{"compound": "the reaction N2H4* → NH2NH* + H* on Rh(111)", "method": "RPBE//rev-vdW-DF2", "activation energy from the adsorbed reactant [eV]": 0.88, "ETS − E(gas-phase reactant) [eV]": 0.28}
{"compound": "clean RuAl(110)", "system": "surface Al atom (bonded to 6 Ru and 3 Al, and to Zn of the adsorbate; 0.1 Å below the adsorbate-free surface's top heavy atom; one of 2 alike) beside intact adsorbed ZnEt2, coverage 1.00 per nm²", "method": "PBEsol ΔSCF on r2SCAN+rVV10 geometries", "remark": "its lab check passed, but had no case like this; at best metastable, as a reacted form is lower", "Al 2p3/2 binding energy shift relative to the substrate peak [eV]": 0.01}
{"compound": "phosphorus–argon neutral-atom pair in isolation", "system": "lowest electronic state found, head-on collision, by centre-of-mass energy", "method": "scalar-relativistic CCSD(T)", "remark": "not checked against measurements", "distance of closest approach at 1000 eV [Å]": 0.4338, "distance of closest approach at 3000 eV [Å]": 0.2697}
{"compound": "surface-bound HCN on PtSi (011) in the b < a < c axis setting, Si-terminated", "method": "r2SCAN+rVV10//rev-vdW-DF2", "remark": "the same calculation in rev-vdW-DF2 missed its lab check on binding energies", "harmonic Gibbs free energy of adsorption at 10 Pa and 200 °C [eV]": -0.15, "harmonic Gibbs free energy of adsorption at 10 Pa and 300 °C [eV]": 0.10, "harmonic Gibbs free energy of adsorption at 10 Pa and 400 °C [eV]": 0.35}